First-principles data

* ordered Mg0.5Cd0.5TlF3 (space group P4/mmm), at 3 GPa: HSE06+BSE refractive index at 589 nm with excitons 1.914
* CO2 (space group P4_2/mnm): HSE12 (remark: doubtful) hole mass (harmonic mean over directions) 2.933 m_e